r²SCAN-D4//ωB97X-D3(BJ) run on metathesis reaction WO2Cl2 + Al(CH3)3 → WO2(CH3)Cl + Al(CH3)2Cl in the gas phase (remark: not checked against measurements) finished: H(products) − H(reactants) at 298 K = -51.2 kJ/mol